Crystal & Space group & Functional & Gap slope with pressure [meV/GPa] & Calculated gap slope with log volume [eV] & Calculated least direct gap slope with log volume [eV] & Hydrostatic bulk modulus [GPa] \\
\hline
Tl$_3$AgTe$_2$ & P2$_1$/c & r2SCAN+rVV10 & -98.4 & 2.82 & 1.13 & 28.7 \\